Calculated properties

Q: What does r2SCAN with independent particles and HSE06's gap, where absorption reaches 1 per μm give for rhombohedral sodium tantalate (NaTaO<sub>3</sub>) [R-3, #148] (gap: HSE06, wavelength: 589, thickness: 500) (remark: by direct transitions alone, 0.05 eV above the indirect gap)?
A: The absorption onset (α = 1 μm⁻¹) is 6.41 eV.

Task: estimate the r2SCAN+rVV10 with independent particles and HSE06's gap, where absorption reaches 1 per μm result for orthorhombic GaTeI [Pmn2<sub>1</sub>, #31] (remark: by direct transitions alone, 0.31 eV above the indirect gap).
Answer: absorption onset (α = 1 μm⁻¹) 2.59 eV

Task: estimate the r2SCAN+rVV10 with independent particles and HSE06's gap, where absorption reaches 1 per μm result for Sr2AgPI2 [P63/mmc].
Answer: absorption onset (α = 1 μm⁻¹) 1.70 eV

Q: What does r2SCAN+rVV10 with independent particles and r2SCAN+rVV10's gap, where absorption reaches 1 per μm give for rhombohedral Sn<sub>3</sub>S<sub>2</sub>Cl<sub>2</sub> [R-3m, #166]?
A: The absorption onset (α = 1 μm⁻¹) is 1.09 eV.

Q: What does r2SCAN+rVV10 with independent particles and r2SCAN+rVV10's gap, where absorption reaches 1 per μm give for ScInS3 [R-3] (remark: by direct transitions alone, 0.29 eV above the indirect gap)?
A: The absorption onset (α = 1 μm⁻¹) is 2.18 eV.

Q: What does r2SCAN+rVV10 with independent particles and r2SCAN+rVV10's gap, where absorption reaches 1 per μm give for RbZn4As3 [R-3m]?
A: The absorption onset (α = 1 μm⁻¹) is 1.14 eV.

Task: estimate the an independent-particle absorption spectrum (r2SCAN, shifted to HSE06's gap) result for 2H-molybdenum ditelluride [P6<sub>3</sub>/mmc, #194] (remark: by direct transitions alone, 0.42 eV above the indirect gap).
Answer: absorption onset (α = 1 μm⁻¹) 1.49 eV

Task: estimate the r2SCAN+rVV10 with independent particles and HSE06's gap, where absorption reaches 1 per μm result for orthorhombic TlCuThTe<sub>3</sub> [Cmcm, #63] (gap: HSE06, wavelength: 589, thickness: 500) (remark: by direct transitions alone, 0.31 eV above the indirect gap).
Answer: absorption onset (α = 1 μm⁻¹) 1.89 eV

Task: estimate the r2SCAN with independent particles and r2SCAN's gap, where absorption reaches 1 per μm result for GeSbAs [Pnma] (gap: own, wavelength: 589, thickness: 500).
Answer: absorption onset (α = 1 μm⁻¹) 0.56 eV

Q: What does r2SCAN with independent particles and rev-vdW-DF2's gap, where absorption reaches 1 per μm give for MgCd3Se4 [P-43m]?
A: The absorption onset (α = 1 μm⁻¹) is 0.98 eV.

Task: estimate the r2SCAN+rVV10 with independent particles and HSE06's gap, where absorption reaches 1 per μm result for monoclinic In<sub>2</sub>Nb<sub>3</sub>Br<sub>9</sub> [C2/m, #12] (remark: by direct transitions alone, 0.07 eV above the indirect gap).
Answer: absorption onset (α = 1 μm⁻¹) 1.38 eV

Q: What does r2SCAN+rVV10 with independent particles and HSE06's gap, where absorption reaches 1 per μm give for CdBr2 [P63mc]?
A: The absorption onset (α = 1 μm⁻¹) is 4.25 eV.